compound, space group, system, theory, remark, result
tetragonal Au8Al, "I4/mmm, no. 139", -, SevenNet-l3i5 (machine-learned potential), without LO-TO splitting, ω_max(Γ) 156 cm^-1
rhombohedral LuAgSSe, "R-3m, no. 166", -, DFT-r2SCAN, -, calculated energy gap 1.81 eV
rhombohedral CoNi2Al, "R-3m, no. 166", -, DFT-r2SCAN, -, volume 11.4 A^3/atom
HfZrRh2Sb2, R3m, -, DFT-r2SCAN, -, unit-cell parameter a 4.439 Å; unit-cell edge length c 21.75 Å; mass per unit volume 9.650 g cm⁻³; nearest-neighbor distance averaged over all atoms 2.707 Å
Ba2Sr3LaCa6, I4mm, -, PET-OMat-S (machine-learned potential), -, formation enthalpy 0.06 eV per atom
hexagonal Ca2PdCuP2, "P-6m2, no. 187", -, vdW-DF-cx, -, volume 18.9 A^3/atom
orthorhombic HfTaSi, "Fmmm, no. 69", -, DFT-r2SCAN, -, D(E) averaged from about 0.2 eV below to about 0.2 eV above E_F 0.520 states/eV per atom; Drude plasma energy ħω_p averaged over directions 4.043 eV; ⟨ρλ⟩ (orientational average) 14.69 10⁻¹⁶ Ω m²; energy difference ΔE with respect to the P4/nmm phase 0.54 meV per atom
cubic BeTe, "F-43m, no. 216", under +6.75% shear between [110] and [001], DFT-r2SCAN, -, strain energy E_s 16.84 meV per atom; shear component of the stress tensor 3.530 GPa